With r2SCAN, we obtain for ordered In₀.₅Ga₀.₅P in #160 (lattice fixed to that of InGaAs₂) a frequency of the lowest Γ-point optical mode (negative values denote imaginary frequencies) of 74.16 cm⁻¹.

With PET-OMat-S (machine-learned potential), we obtain for Cu2O in Pn-3m (+3% shear strain between [001] and [110]) a frequency of the lowest Γ-point optical mode (negative values denote imaginary frequencies) of 40.51 cm⁻¹.

Calculations on Co5Cu in P-3m1 with MACE-MPA-0 (machine-learned potential) yield a frequency of the lowest Γ-point optical mode (negative values denote imaginary frequencies) of 69.20 cm⁻¹.

With PBEsol, we obtain for ordered ZnS₀.₅Se₀.₅ in #160 (+2.4% strain along the [0001] axis, no transverse cell relaxation) a frequency of the lowest Γ-point optical mode (negative values denote imaginary frequencies) of 63.55 cm⁻¹.

With PW91, we obtain for WTiCN in #160 a frequency of the lowest Γ-point optical mode (negative values denote imaginary frequencies) of 167.6 cm⁻¹.

Calculations on Mg₄GeSiO₈ in #156 with PBE yield a frequency of the lowest Γ-point optical mode (negative values denote imaginary frequencies) of 135.0 cm⁻¹ and a mean clamped-ion dielectric constant of 2.981.

With MACE-MPA-0 (machine-learned potential), we obtain for Ti12Pb2TlSn in P-6m2 a frequency of the lowest Γ-point optical mode (negative values denote imaginary frequencies) of 59.33 cm⁻¹.

With PET-OMat-S (machine-learned potential), we obtain for NiCo₇Si₈ in #146 a frequency of the lowest Γ-point optical mode (negative values denote imaginary frequencies) of 173.7 cm⁻¹.

Calculations on wurtzite indium phosphide (uniaxially strained by -0.8% along [1-100]) with SevenNet-l3i5 (machine-learned potential) yield a frequency of the lowest Γ-point optical mode (negative values denote imaginary frequencies) of 69.44 cm⁻¹.

Calculations on ScInN2 in Pmn21 with r2SCAN+D3(BJ) yield a frequency of the lowest Γ-point optical mode (negative values denote imaginary frequencies) of 99.77 cm⁻¹, a mean clamped-ion dielectric constant of 6.328 and an isotropically averaged refractive index n(λ → ∞) of 2.516.

Calculations on hexagonal-diamond Ge in P63/mmc (at 3 GPa) with optB88-vdW yield a frequency of the lowest Γ-point optical mode (negative values denote imaginary frequencies) of 46.08 cm⁻¹.

With PBEsol, we obtain for ZnMg₂O₃ in #139 (uniaxially strained by +0.8% along [100]) a frequency of the lowest Γ-point optical mode (negative values denote imaginary frequencies) of 156.7 cm⁻¹.